We ran r2SCAN+rVV10 on an In atom (in C2H6In; bonded to 2 C, and to As of the surface) of the adsorbed product of the step InMe3 → InMe2* + Me* on clean InAs(110) surface (at a coverage of 0.64/nm²) (remark: the product may have lower forms) and found that its bond length d(In-C) is 2.17 Å, its In(adsorbate)-As(surface) bond distance is 2.61 Å and its height above the topmost non-hydrogen atom of the adsorbate-free surface is 1.2 Å.